Computed values

hybrid DFT (HSE06) predicts that V_O + 2 F near the m-HfO<sub>2</sub>(001)/a-SiO<sub>2</sub> interface (0.5 Å from interface 2 in m-HfO<sub>2</sub>) (remark: one site in one model; shallow levels aren't counted; includes a wider rearrangement of the stack) has a stable charge across the gap of monoclinic HfO2 of 0.00 e.
CCSD(T) with measured sublimation enthalpies and rev-vdW-DF2's formation energy of the solid predicts that the reaction 3 [AlCl3]2(g) + 1/2 [ScI3]2(g) + 6 H2(g) → Al3Sc(s) + 3 AlCl2I(g) + 12 HCl(g) has a change in enthalpy on reaction, ΔH, at 298 K of 16.83 eV.